DFT results

DFT-r2SCAN predicts that an As_Ti center in rutile (titanium dioxide) (substituted fraction x = 1/16) has an a-axis lattice constant of 4.585 Å, a unit cell dimension c of 2.953 Å, a ⟨d⟩ from the doped site to its 6 NNs of 1.869 Å and a lattice volume change on a per-atom basis of -0.551 %. DFT-r2SCAN gives MgAu2Bi in P4/mmm an a-axis lattice constant of 3.448 Å and a unit cell dimension c of 7.018 Å.